DFT results

a 3-layer stack of WS2 in AbA BaB AbA stacking, sites lettered from the bottom, anions in capitals | rev-vdW-DF2 with spin-orbit coupling (remark: not checked against measurements) | valence-band maximum (VBM) at Γ vs. vacuum above the slab: -5.437 eV | fraction of the VBM state localized on layer 1 from the bottom: 21 % | fraction of the VBM state localized on layer 2 from the bottom: 58 % | fraction of the VBM state localized on layer 3 from the bottom: 21 % | CBM energy at 0.53 of the distance from Γ to K, referenced to the top-surface vacuum level: -4.306 eV | fraction of the CBM probability density in layer 1 from the bottom: 16 %
AbA-BcB-CaC-AbA stacked 4-layer WSe2, stacking listed bottom to top, anions in uppercase | HSE06 on r2SCAN+rVV10 geometries (remark: not checked against measurements) | valence-band maximum (VBM) at Γ vs. vacuum above the slab: -5.323 eV | fraction of the VBM state localized on layer 1 from the bottom: 5 % | fraction of the VBM state localized on layer 2 from the bottom: 30 % | fraction of the VBM state localized on layer 3 from the bottom: 48 % | fraction of the VBM state localized on layer 4 from the bottom: 18 % | CBM energy at 0.53 of the distance from Γ to K, referenced to the top-surface vacuum level: -3.643 eV
3L MoS2 (AbA-BcB-CaC), stacking listed bottom to top, anions in uppercase | rev-vdW-DF2 (remark: not checked against measurements) | E_VBM − E_vac (top side): -5.646 eV | E_C − E_vac,top: -4.583 eV
a bilayer of α-In2Se3 (fourfold side down) in AbBcA CaAbC stacking, sites lettered from the bottom, anions in capitals | rev-vdW-DF2 (remark: not checked against measurements; rough, as the gap is nearly or fully closed; a layer's own planes slip at some shifts, so it may keep its form only by symmetry) | E_VBM − E_vac (top side): -6.480 eV | E_C − E_vac,top: -6.517 eV
a 4-layer stack of H-MoTe2 in AbA BcB CbC BcB stacking, sites lettered from the bottom, anions in capitals | optB86b-vdW (remark: not checked against measurements) | E_VBM − E_vac (top side): -4.956 eV | E_C − E_vac,top: -4.129 eV
4-layer stack of BN in Ab Ca Ac Ca stacking, stacking listed bottom to top, anions in uppercase | HSE06 on r2SCAN+rVV10 geometries (remark: not checked against measurements) | E_VBM relative to the top-surface vacuum level, at k = Γ + 0.93(K − Γ): -6.622 eV | fraction of the VBM state localized on layer 1 from the bottom: 2 % | fraction of the VBM state localized on layer 2 from the bottom: 23 % | fraction of the VBM state localized on layer 3 from the bottom: 43 % | fraction of the VBM state localized on layer 4 from the bottom: 32 % | E_CBM(M) − E_vac (top side): -0.989 eV